DFT results

- 2H-WSe$_2$ (space group P6$_3$/mmc), P dopant on a Se site complexed with a Mo dopant on a W site (P$_{\mathrm{Se}}$–Mo$_{\mathrm{W}}$), 2H polytype, at the measured lattice, charge -1, Cs symmetry, local vibrational mode: the highest of 4: r2SCAN kinetic energy distribution (KED) fraction for the P atom in the defect 0.81, squared amplitude of the normalized mass-weighted eigenvector on a Mo atom 2.44 Å from the defect P 0.10, kinetic energy fraction of the mode localized on the larger contributor of the 2 W neighbors at 2.43 Å from the defect P 0.03, squared amplitude of the normalised mass-weighted eigenvector on a W atom 2.43 Å from the defect P, smaller of 2 such values 0.03, tilt of the defect P atom's oscillation direction away from the c-axis 1 deg
- wurtzite GaN (space group P63mc), B on Ga's site next to B on Ga's site, charge +1, C1 symmetry, local vibrational mode: the 9th highest of 13 found about its light atoms, in a phonon gap: r2SCAN (remark: further local modes may be missing) fractional contribution to the kinetic energy of the mode from one nitrogen atom located 1.60 Å from the defect boron 0.21, fractional contribution to the mode's kinetic energy from the defect boron atom whose nearest nitrogen neighbour is further away 0.18, fractional contribution to the kinetic energy of the mode from one nitrogen atom located 1.66 Å from the defect boron 0.12, mode kinetic energy fraction on N at 1.65 Å from the defect B atom (higher value of 2 such neighbors) 0.12, fraction of the mode's kinetic energy on an N atom 1.65 Å from the defect's B (smaller fraction of 2 such atoms) 0.10, fractional contribution to the kinetic energy of the mode from one nitrogen atom located 1.52 Å from the defect boron 0.03
- zinc-blende GaAs, Be dopant on a Ga site complexed with antisite As on the Ga sublattice (Be$_{\mathrm{Ga}}$–As$_{\mathrm{Ga}}$), charge +1, Cs symmetry, local vibrational mode: the highest of 3: r2SCAN kinetic energy distribution (KED) fraction for the Be atom in the defect 0.93, mode kinetic energy fraction on As at 2.27 Å from the defect Be atom (higher value of 2 such neighbors) 0.03, fraction of the mode's kinetic energy on an As atom 2.27 Å from the defect's Be (smaller fraction of 2 such atoms) 0.03, angle of the mode eigenvector to a ⟨110⟩ axis at the defect's beryllium atom 0 deg
- theta-Al$_2$O$_3$, H interstitial defect complexed with a Mg dopant on an Al site (H$_{\mathrm{i}}$–Mg$_{\mathrm{Al}}$), charge 0, C1 symmetry, local vibrational mode: the highest of 2, mainly a stretch of O-H: r2SCAN kinetic energy distribution (KED) fraction for the H atom in the defect 0.94, fractional contribution to the kinetic energy of the mode from one oxygen atom located 0.99 Å from the defect hydrogen 0.06